| formula | system | theory | remark | result |
|---|---|---|---|---|
| dissociative attachment reaction e⁻ + Zn(O2CH)2(g) → Zn(O2CH)⁻(g, rearranged) + O2CH(g) | - | ωB97M-V//ωB97X-D3(BJ) | not checked against measurements | 0 K thermochemical limit for the reaction 2.58 eV |
| isolated neutral Ag–Hf atom pair | lowest electronic state found, classical scattering by the repulsive part of the potential, by centre-of-mass energy | scalar-relativistic CCSD(T) | not checked against measurements | momentum-transfer cross section at 100 eV 5.04 Å²; momentum-transfer cross section at 300 eV 3.31 Å² |